gaseous CF3CHO, name: trifluoroacetaldehyde by binary-encounter-Bethe (BEB) theory on Hartree-Fock orbitals with an ωB97M-V threshold (remark: not checked against measurements) -> total electron impact ionisation cross-section at 12 eV 0.0284 Å², total electron impact ionisation cross-section at 15 eV 0.217 Å², total electron impact ionisation cross-section at 20 eV 0.763 Å², total electron impact ionisation cross-section at 30 eV 2.79 Å², total electron impact ionisation cross-section at 50 eV 5.35 Å², total electron impact ionisation cross-section at 70 eV 6.50 Å²
4H-SiC, Er on C's site, 4H polytype, quasi-cubic (k) C site, charge +3, Er relaxed off the site, like an interstitial beside a vacancy, no free-carrier scattering, 1e20 defects/cm³, averaged over directions by PBEsol (partly with r²SCAN force constants) + T-matrix and Boltzmann transport (remark: the same calculation in r2SCAN missed its lab check on dopants that give free carriers; the defect's scattering is probably a little low; from a small supercell, whose images affect the defect strongly; sensitive to a small gap between the defect's levels) -> lattice thermal conductivity at 300 K with a boundary scattering length of 20 nm 19.2 W/(m·K), lattice thermal conductivity at 300 K with a boundary scattering length of 100 nm 32.9 W/(m·K), lattice thermal conductivity at 300 K with a boundary scattering length of 1000 nm 44.9 W/(m·K)
amorphous InGaZnO4 of low density (4.75 g/cm³), Ga atom (neighbours O at 1.80, 1.85, 1.91 and 1.92 Å; nearest metal Zn at 2.81 Å; 4.33 Å from the defect) at an O vacancy (charge +1; the missing O was bonded to 3 In; nearest metals In at 2.0 Å, In at 2.3 Å, In at 2.4 Å, Ga at 3.3 Å and Ga at 3.7 Å) by HSE06 on r²SCAN geometries (remark: a learned potential made the glass; this form is never the stable one in HSE06) -> s-orbital spin population in the atom's PAW sphere 0.005 electrons, p spin population ρ_p inside the atom's PAW sphere 0.009 electrons, d component of the site-projected spin magnetisation (PAW sphere) 0.002 electrons
N(CH₃)₂ detachment on Al/Ir-terminated IrAl(110) (Al(N(CH₃)₂)(acac) → Al(acac) + N(CH₃)₂, all species adsorbed), acac: acetylacetonate by rev-vdW-DF2 (remark: this method missed its lab check) -> forward activation barrier from the adsorbed reactant 1.14 eV
monoclinic ZrO₂ (P2₁/c, No. 14), potassium in an interstitial position (Kᵢ) by r2SCAN meta-GGA -> potassium Bader net charge at a total defect charge of +1 0.70 e
SiFN(CH3)2 adsorbed on Si-terminated TaSi2(10-12) by rev-vdW-DF2 -> net Bader charge of the adsorbate -0.63 e, ΔΦ upon adsorption (1 adsorbate per 1.53 nm²) -0.45 eV, upper end of the adsorbate's harmonic vibrational spectrum 3033 cm⁻¹
amorphous HfO₂ surface bearing 6.7 OH groups per nm², reaction O-H* + Hf(MeCp)2Me2 → O-Hf(MeCp)2Me* + CH4 (Hf(MeCp)2Me2 = dimethylbis(methylcyclopentadienyl)hafnium) at a full inhibitor layer of (dimethylamino)trimethylsilane (bound by SiMe3(NMe2) + H* → SiC3H9* + C2H7N; 2.5 per nm²), less one molecule per cell,, 1.19 nm² periodic slab, gas held at 10 Pa by transition-state theory on rev-vdW-DF2//r²SCAN+rVV10 (remark: not checked against measurements; one patch of a glass that a learned potential made; with estimated vibrations) -> Arrhenius activation energy for reaction from the adsorbed state (250 °C) 1.43 eV, log10[k(250 °C)/s⁻¹] for the adsorbed precursor state reacting -2.2, log10 of the reactive sticking coefficient at 250 °C -13.1
amorphous Al2O3 between Pt(111) electrodes, Al atom (bonded to 4 O at 1.75 to 1.81 Å; 5.4 Å into the amorphous Al2O3 from the electrode's outer plane) in a stack by PBEsol ΔSCF on r²SCAN geometries (remark: atoms' shifts narrowly missed their lab check; one small model of the interface; the oxide's binding energies are probably too high) -> Al 2p binding energy relative to the Fermi level, calibrated to one measured line 74.41 eV
Si(100)-(2×1), with one NH2 and one H on each dimer, and every NH2 on the same side of the row, Cl atom (bonded to Al; accepting an H bond from N) of intact adsorbed AlMe2Cl, coverage 0.85 per nm² by HSE06 ΔSCF on r²SCAN+rVV10 geometries (remark: its lab check passed, but had no case like this) -> Cl 2p3/2 BE (vs. E_vac of the adsorbate-free surface, one-point calibration to experiment) 202.72 eV
gaseous SiH2=NH⁺, doublet, cation of: silanimine by ωB97X-D3(BJ) -> sum of Hirshfeld atomic charges in the SiH₂ group 0.88 e, sum of Hirshfeld atomic charges in the NH group 0.12 e, Hirshfeld spin on the SiH₂ unit 0.12, Hirshfeld spin on the NH unit 0.88
CH₃(a) → CH₂(a) + H(a) on the Ru(101̄5) facet by harmonic transition-state theory on RPBE//rev-vdW-DF2 -> log₁₀ of the forward rate constant k_f (s⁻¹) at 200 °C 7.1, log₁₀ of the forward rate constant k_f (s⁻¹) at 300 °C 8.1, log₁₀ of the forward rate constant k_f (s⁻¹) at 400 °C 8.8, log₁₀(k_−1/s⁻¹), reverse step, per site with θ = 1 for each reacting adsorbate, T = 300 °C 7.9
dissociative ionization of gaseous SbOF₂ into SbOF + F⁺ + 2 e⁻ by electron impact by B2GP-PLYP-D3(BJ)//ωB97X-D3(BJ) (remark: not checked against measurements) -> thermochemical onset at 0 K 20.17 eV
α-quartz SiO2 (P3221), Sb on Si's site, charge +1 by r2SCAN meta-GGA (remark: such values missed their lab check) -> mean initial-state O 1s binding energy shift of 4 atoms at 1.9 Å from the defect centre, relative to the pristine crystal 2.21 eV, initial-state O 1s core-level shift ΔE_B with respect to the perfect crystal for the atom at 3.4 Å from the defect centre 1.04 eV, mean O 1s BE shift vs. defect-free bulk in the initial-state approximation (2 atoms 3.5 Å from the defect centre, lower-valued of 2 groups at this distance) 0.85 eV, initial-state O 1s core-level binding energy shift relative to the pristine crystal, averaged over 3 atoms at 3.5 Å from the defect center (higher value of 2 inequivalent site types at that distance) 1.00 eV, initial-state O 1s core-level shift ΔE_B with respect to the perfect crystal for the atom at 4.0 Å from the defect centre 0.89 eV
clean, fully strained Si₀.₇₅Ge₀.₂₅(001)-2×1, lattice-matched in plane to Si (strain −1.0%), reaction GeH4(g) → GeH3* + H* (dissociative adsorption) at the two atoms of one dimer (bare Ge and bare Ge), cell cross-section 2.36 nm² parallel to the surface by r²SCAN+rVV10 (remark: this method missed its lab check on barriers; one random arrangement of the alloy) -> transition-state energy relative to the adsorbed state 0.65 eV, transition-state energy relative to the separated reactants 0.22 eV, activation energy of the reverse reaction 1.95 eV, overall reaction barrier, maximum energy rise from any state to a subsequent state 0.65 eV
strontium-doped monoclinic ZrO₂ (P21/c) with a dopant cation fraction of 6.25%, compensating oxygen vacancies at a site fraction of 3.12% and the dopants filling neighboring cation planes one by one along the polar phase's c direction, variable-cell relaxation to zero stress, Zr₃₀Sr₂O₆₂ supercell by DFT-LDA -> ⟨ε^S⟩, static relative permittivity 19.1, minimum principal value of the static relative permittivity tensor at fixed strain 16.4, intermediate principal low-frequency dielectric constant at constant strain, ionic plus electronic 19.6, largest eigenvalue of the static dielectric tensor at fixed strain 21.3
α-Al₂O₃ (R3̄c, No. 167), iron substitutional on aluminum (Fe_Al), overall spin moment 5 μB when the defect charge is 0, 4 μB when it is -1 by HSE06 hybrid DFT (remark: from an extrapolated curve; such barriers missed their lab check, and real ones can be far lower) -> ΔE_b for electron capture, q = 0 (classical, from potential energy curves along the configuration coordinate) 1.81 eV
Si(CH₃)₃(OC(CH₃)(CHC(CH₃)(O)))(ads) on Ni(111) by rev-vdW-DF2 -> shortest C-Ni distance (adsorbate C, surface Ni) 1.96 angstrom, shortest O-Ni distance (adsorbate O, surface Ni) 2.01 angstrom, r_max(C–C), adsorbate-internal bonds 1.51 angstrom, longest C-O bond length in the adsorbate 1.41 angstrom, adsorbate O–Si bond length 1.73 angstrom, longest Si-C bond length in the adsorbate 1.87 angstrom
diamond-cubic Ge, ruthenium at a substitutional site (Ru_Ge), chemical potentials referenced to the elemental phases by r²SCAN with HSE06 band edges (remark: an unsure finite-size correction; not checked against measurements) -> midgap formation energy 1.18 eV, ground-state defect charge for E_F − E_V = E_g/2 0.00 e
gaseous GeHFCl, name: chlorofluorogermyl radical by ωB97M-V//ωB97X-D3(BJ) -> Ge 4p AO contribution to the excess-electron MO (optimized anion) 40 %, Ge 4s AO contribution to the excess-electron MO (optimized anion) 22 %, H 1s AO contribution to the excess-electron MO (optimized anion) 15 %, Cl 3p AO contribution to the excess-electron MO (optimized anion) 14 %, F 2p AO contribution to the excess-electron MO (optimized anion) 7 %, r_rms (added-electron orbital, anion at its optimized geometry) 1.9 angstrom
clean (111) surface of copper, reaction HfCp(NMe2)3 → C11H22HfN3* + H* (by C-H scission; HfCp(NMe2)3 = (cyclopentadienyl)tris(dimethylamido)hafnium) at a full inhibitor layer of pivalic acid (bound by tBuCOOH → C5H9O2* + ½ H2; 3.4 per nm²), cell footprint 1.48 nm² by r²SCAN+rVV10 (remark: not checked against measurements; a product has no bond to the surface, and might desorb; the inhibitors move aside, over an unknown barrier) -> reaction energy with the products still adsorbed, referenced to the separated reactants 0.32 eV
surface dissociation step Al(CH₃)₃Br* + * → Al(CH₃)₃* + Br* on Al/Sc-terminated Al₃Sc(111) by r²SCAN+rVV10//rev-vdW-DF2 (remark: this method puts whole depositions too far uphill; an adsorbate has partly split) -> reaction energy with each species adsorbed separately -0.45 eV
freestanding Ga₂O₃ membrane with (010) faces and 7 cation layers, taken from the β polymorph (C2/m), indices in the a, b, c = 12.2, 3.0, 5.8 Å setting, adsorbate-free by r²SCAN+rVV10 (remark: not checked against measurements; it may have no barrier to the lower form; only metastable) -> average net cation charge from Bader analysis in cation layer 7, counted from the termination with the higher vacuum level 1.84 e
the gas-phase dissociation OEt → C2H5 + O, parent molecule: ethoxyl radical by PBE0-D3(BJ)//ωB97X-D3(BJ) (remark: not checked against measurements; a structure keeps a stray imaginary mode) -> BDE at 0 K 3.99 eV
W(CO)₆ on the clean bixbyite In₂O₃(111) surface, undissociated, 0.56 molecules/nm² by HSE06-D3//r²SCAN+rVV10 (remark: not checked against measurements; the gap nearly closes, so it's sensitive to the cell and method; a bond of the surface opens) -> adsorption energy, negative when adsorption is favourable -1.29 eV